Calculated properties

cadmium diarsenide (CdAs2) (space group P21/c, #14), (100) surface plane, t_film = 9.6 Å
functional: DFT (PBEsol)
ionization potential: 4.32 eV

TaMoSe3Te (space group Cm, #8), isolated sheet, 1 monolayer
functional: HSE06+D3(BJ)
ionization potential: 5.56 eV

LiGaSi (space group F-43m, #216), (110) surface plane, t_film = 4.1 Å
functional: HSE06 hybrid DFT
ionization potential: 3.61 eV

MgInBr3 (space group Pnma), (010) surface, 3.9 Å film
functional: HSEsol
ionization potential: 6.79 eV